r2SCAN+rVV10 gives a neutral B interstitial in Mn3Fe3Ge2 (P-6m2) (24-atom cell, from the pure elements) (remark: doubtful: it includes the strain energy of another functional's geometry) a defect formation energy of 0.1 eV.
GGA-PBEsol gives a neutral missing Ti atom (v_Ti) (site 1 of 4) in rhombohedral Ti4Pt4GeSi3 (R3m) (36-atom cell, chemical potentials of the pure elements) (remark: doubtful) a defect formation energy of 4.4 eV.
PBEsol+D3 predicts that a neutral Se interstitial in Se (P212121) (32-atom cell, from the pure elements) (remark: doubtful: it includes the strain energy of another functional's geometry) has a defect formation energy of -0.2 eV.
GGA-PBEsol predicts that a neutral missing Y atom (v_Y) in rhombohedral Ca3Y3AgS8 (R-3m) (30-atom cell, chemical potentials of the pure elements) has a defect formation energy of 5.5 eV.
GGA-PBEsol gives a neutral La-on-Na antisite (site 1 of 2) in KNa2LaCl6 (R3) (30-atom cell, from the pure elements) a defect formation energy of 1.3 eV.
GGA-PBEsol predicts that a neutral missing Al atom (v_Al) (12-fold site) in tetragonal TaNbCo3Al3 (P4mm) (32-atom cell, chemical potentials of the pure elements) has a defect formation energy of 1.9 eV.
r2SCAN+D3(BJ) predicts that a neutral missing O atom (v_O) (site 3 of 4) in monoclinic BaAl4O7 (C2/c) (48-atom cell, chemical potentials of the pure elements) has a defect formation energy of 6.4 eV.
PET-OMat-S (machine-learned potential) gives the neutral Ga self-interstitial (Ga_i) in orthorhombic Sc7Ga3N2 (Cmmm) (24-atom cell, chemical potentials of the pure elements) a defect formation energy of 1.0 eV.
PET-MAD-S 1.6 (machine-learned potential) predicts that a neutral Cu vacancy (site 3 of 10) in AgCu19 (P-1) (40-atom cell, Ag-rich) has a defect formation energy of 1.3 eV.
HSE predicts that a neutral P antisite on the As site (P_As) (site 1 of 4) in monoclinic In2GaPAs2 (Pm) (24-atom cell, chemical potentials of the pure elements) (remark: doubtful: it includes the strain energy of another functional's geometry) has a defect formation energy of 0.0 eV.
HSE gives a neutral Ga vacancy (9-fold site) in Zr3RhGa5 (P31m) (27-atom cell, from the pure elements) (remark: doubtful: it includes the strain energy of another functional's geometry) a defect formation energy of 1.8 eV.
PET-OMAD-S (machine-learned potential) gives a neutral Cu antisite on the P site (Cu_P) (5-fold site) in monoclinic CuP2 (P21/c) (24-atom cell, Cu-rich growth conditions) a defect formation energy of 1.6 eV.
BEEF-vdW gives a neutral missing Ag atom (v_Ag) (8-fold site) in tetragonal Mg5Ag4Cu (P4/mmm) (40-atom cell, chemical potentials of the pure elements) (remark: doubtful: it includes the strain energy of another functional's geometry) a defect formation energy of 0.8 eV.
GGA-PBEsol predicts that neutral He in an interstitial position (He_i) in orthorhombic YLuS3 (Cmcm) (30-atom cell, chemical potentials of the pure elements) has a defect formation energy of 1.2 eV.
r²SCAN predicts that a neutral Y vacancy (site 1 of 2) in Y2HfZrN4 (P2/m) (64-atom cell, from the pure elements) (remark: doubtful) has a defect formation energy of 2.7 eV.
optPBE-vdW gives a neutral Cd vacancy (site 4 of 5) in PbCd5S3Te3 (Cm) (36-atom cell, from the pure elements) (remark: doubtful: it includes the strain energy of another functional's geometry) a defect formation energy of 1.8 eV.